DFT results

compound & symmetry & case & functional & remark & net unpaired spin on all oxygen atoms combined [electrons] & net unpaired spin on all scandium atoms combined [electrons] & net unpaired spin on all silicon atoms combined [electrons] \\
\hline
α-quartz SiO2 & P3221 & Sc on Si's site, charge 0, spin 1/2, about C1 symmetry & r2SCAN on HSE06 geometries & HSE06, which gave the structure, may spread the hole too far & 1.04 & -0.02 & -0.01 \\